{"compound": "vapor-phase conversion of TiF4 and Al(C2H5)3 into Ti(C2H5)F3 and Al(C2H5)2F by exchange of ligands", "method": "PW6B95-D3(BJ)//ωB97X-D3(BJ)", "remark": "not checked against measurements", "Δ_rH(298 K) [kJ mol⁻¹]": -27.2}
{"compound": "gas-phase reaction MoOBr4 + SiH4 → Mo(O)HBr3 + SiH3Br", "method": "r2SCAN-D4//PBE0-D3(BJ)", "remark": "not checked against measurements", "ΔH_rxn at 298 K [kJ mol⁻¹]": -17.5}
{"compound": "gas-phase reaction BCl2(OEt) → BCl2(OH) + C2H4", "method": "CCSD(T)//PBE0-D3(BJ)", "remark": "not checked against measurements", "ΔH_rxn at 298 K [kJ mol⁻¹]": 59.5}
{"compound": "the gas-phase protolysis TiCl4 + HN(CH3)2 → Ti(N(CH3)2)Cl3 + HCl", "method": "PBE0-D3(BJ)//ωB97X-D3(BJ)", "remark": "the same calculation in ωB97M-V missed its lab check on transition metals' reaction enthalpies", "Δ_rH(298 K) [kJ mol⁻¹]": 27.4}
{"compound": "gas-phase reaction Al(CH3CH(CH3)O)(CH3)2 + SiH3OH → Al(CH3CH(CH3)O)(OSiH3)(CH3) + CH4", "system": "second reactant: a molecular model of a lone silanol, in its smallest model; surface modeled: silica", "method": "PW6B95-D3(BJ)//ωB97X-D3(BJ)", "remark": "not checked against measurements", "Δ_rH(298 K) [kJ mol⁻¹]": -172.2}
{"compound": "Cl + SiH2I2 → HCl + SiHI2 (abstraction, gas phase)", "method": "PBE0-D3(BJ)//ωB97X-D3(BJ)", "Δ_rH(298 K) [kJ mol⁻¹]": -78.6}
{"compound": "gas-phase reaction Si(CH3)3(OC(CF3)(CHC(CF3)(O))) → Si(CH3)3(OH) + CF3CCC(CF3)O", "method": "ωB97M(2)//PBE0-D3(BJ)", "remark": "not checked against measurements", "Δ_rH(298 K) [kJ mol⁻¹]": 178.2}
{"compound": "gas-phase reaction MoOF4 + Si(OH)(NH2)3 → MoO(OSi(NH2)3)F3 + HF", "system": "second reactant: a molecular model of a silanol on nitride; surface modeled: silicon nitride", "method": "r2SCAN-D4//ωB97X-D3(BJ) (ωB97X-V for some structures)", "remark": "not checked against measurements; the new group bends back onto the metal, which a surface may not allow", "Δ_rH(298 K) [kJ mol⁻¹]": -38.3}
{"compound": "gas-phase reaction Ru(cod)(CO)3 → Ru(cod)(CO)2 + CO", "system": "cod: 1,5-cyclooctadiene", "method": "PBE0-D3(BJ)", "remark": "the same calculation in ωB97M-V missed its lab check", "Δ_rH(298 K) [kJ mol⁻¹]": 150.1, "reaction entropy at 298 K and 1 bar [J/(mol K)]": 157}
{"compound": "gas-phase reaction SiCl(CH3)3 → C2H6 + SiClCH3", "method": "r2SCAN-D4//PBE0-D3(BJ)", "remark": "not checked against measurements", "Δ_rH(298 K) [kJ mol⁻¹]": 264.8}
{"compound": "gas-phase reaction Ge(OMe)4 + NH3 → Ge(NH2)(OMe)3 + MeOH", "method": "r2SCAN-D4//PBE0-D3(BJ)", "remark": "not checked against measurements", "ΔH_rxn at 298 K [kJ mol⁻¹]": 24.3}
{"compound": "gas-phase reaction CH2CHCHCCH2 → CH2CHCCCH2 + H", "method": "PBE0-D3(BJ)", "remark": "not checked against measurements", "Δ_rH(298 K) [kJ mol⁻¹]": 343.8, "reaction entropy at 298 K and 1 bar [J/(mol K)]": 123}